DFT results

We ran DFT (r2SCAN) on B19 NbPt(100) (11.5 Å thick film) and found that its average nearest-neighbor distance is 2.745 Å, its vertical distance between the film's topmost and bottommost nuclei is 9.241 Å and its closest atom–atom distance is 2.724 Å.
We ran DFT (r2SCAN) on the (110) surface of Y5CuGa4 [P4/mmm] (4.9 Å film) and found that its average nearest-neighbor distance is 2.943 Å, its vertical distance between the film's topmost and bottommost nuclei is 3.040 Å and its closest atom–atom distance is 2.710 Å.
When the (100) surface of Cs2RbNbOF5 [I4mm] (9.9 Å film) is calculated with DFT (r2SCAN), the average nearest-neighbor distance is 2.283 Å, the vertical distance between the film's topmost and bottommost nuclei is 9.046 Å and the closest atom–atom distance is 1.781 Å.
When Y2Co2Zn(100) [Immm] (6.1 Å thick film) is calculated with DFT (r2SCAN), the average nearest-neighbor distance is 2.489 Å, the vertical distance between the film's topmost and bottommost nuclei is 4.210 Å and the closest atom–atom distance is 2.137 Å.
We ran hybrid DFT (HSE06) on the (110) surface of BaCuAs [I41md] (7.8 Å film) and found that its average nearest-neighbor distance is 2.663 Å, its vertical distance between the film's topmost and bottommost nuclei is 6.370 Å and its closest atom–atom distance is 2.357 Å.
We ran DFT (r2SCAN) on the (001) surface of Cs2Po5 [C2/m] (15.9 Å film) and found that its average nearest-neighbor distance is 3.316 Å, its vertical distance between the film's topmost and bottommost nuclei is 14.23 Å and its closest atom–atom distance is 3.034 Å.
We ran DFT-PBEsol on the (001) surface of VPt5Ni6 [Immm] (5.6 Å film) and found that its average nearest-neighbor distance is 2.501 Å, its vertical distance between the film's topmost and bottommost nuclei is 3.743 Å and its closest atom–atom distance is 2.456 Å.
When RbMgSb(100) [P4/nmm] (7.3 Å thick film) is calculated with hybrid DFT (HSE06), the average nearest-neighbor distance is 3.116 Å, the vertical distance between the film's topmost and bottommost nuclei is 5.224 Å and the closest atom–atom distance is 2.756 Å.
When WRu2Zn(110) [P4/mmm] (6.5 Å thick film) is calculated with DFT (r2SCAN), the average nearest-neighbor distance is 2.576 Å, the vertical distance between the film's topmost and bottommost nuclei is 4.905 Å and the closest atom–atom distance is 2.541 Å.
We ran DFT-PBEsol on YbAuIn2(001) [Cmcm] (15.0 Å thick film) and found that its average nearest-neighbor distance is 2.888 Å, its vertical distance between the film's topmost and bottommost nuclei is 14.33 Å and its closest atom–atom distance is 2.778 Å.
We ran DFT (r2SCAN) on Sc3CoGa3Sn2(10-10) [P-62m] (6.0 Å thick film) and found that its average nearest-neighbor distance is 2.613 Å, its vertical distance between the film's topmost and bottommost nuclei is 4.578 Å and its closest atom–atom distance is 2.440 Å.
When Nb8Ir(100) [I4/mmm] (14.5 Å thick film) is calculated with DFT (r2SCAN), the average nearest-neighbor distance is 2.764 Å, the vertical distance between the film's topmost and bottommost nuclei is 12.84 Å and the closest atom–atom distance is 2.671 Å.